{"formula": "O vacancy plus 2 extra F atoms near the interface between (001)-oriented bixbyite In2O3 and an amorphous Al2O3 overlayer", "case": "2.4 Å into the bixbyite In2O3 from interface 1", "xc": "r²SCAN", "remark": "one site in one model; shallow levels aren't counted", "charge state q of lowest formation energy for EF from VBM to CBM of bixbyite In2O3 [e]": 0.00}